Calculated properties

## Ti₆Ga₂S [No. 225]
optB88-vdW results
remark: doubtful: the gap is so narrow that the bands may be crossed or inverted
calculated band gap: 0.12 eV

## Ba₂Tl₂O₅ [No. 46]
PBEsol+D3 results
calculated band gap: 0.00 eV

## ε-tantalum mononitride [No. 189], +3.6% shear strain between [1-100] and [11-20]
SCAN results
calculated band gap: 0.00 eV
measured: unstrained TaN (ε, hexagonal, P-62m): band gap = 0 eV (a metal, no gap)

## Rb2Cd2PAs [P3m1]
HSE06 results
calculated band gap: 0.33 eV

## Cr₃GaC₂ [No. 194], +1% uniaxial strain along [11-20]
r2SCAN-L results
calculated band gap: 0.00 eV

## ordered TiSe₁.₅Te₀.₅ [No. 187], -2.4% uniaxial strain along [0001]
r2SCAN+D3(BJ) results
calculated band gap: 0.00 eV

## Cu₈Ga [No. 139], +2% uniaxial strain along [001]
r2SCAN results
calculated band gap: 0.00 eV

## KTlO [No. 12], -3.6% uniaxial strain along [010], other dimensions held
evGW@r2SCAN results
calculated band gap: 2.40 eV

## Sc₂FeAl₄Ga₂ [No. 139]
HSE06 results
calculated band gap: 0.00 eV

## In2Al3AsSb4 [R3m], on the lattice of In2Ga3AsSb4
HISS+SOC results
calculated band gap: 0.56 eV

## ZnTlN3O6 [R3], on the lattice of CdTlN3O6
DD-RSH-CAM results
calculated band gap: 6.21 eV

## Ag2ZnSiS4 [I-4]
LDA results
calculated band gap: 1.47 eV
measured: Ag2ZnSiS4 (monoclinic, Pc): band gap = 3.28 eV (direct)

## ordered Zr₀.₅Ti₁.₅CoNiGe₂ [No. 6], at 6 GPa
r2SCAN results
calculated band gap: 0.00 eV

## Ru₆CoCu [No. 200]
r2SCAN-L results
calculated band gap: 0.00 eV

## SiCl₃ [No. 148], +0.75% shear strain between [1-100] and [11-20]
HSE06+D3 results
calculated band gap: 6.40 eV

## Rh₂Pt₄In₇Sn [No. 6]
r2SCAN results
calculated band gap: 0.00 eV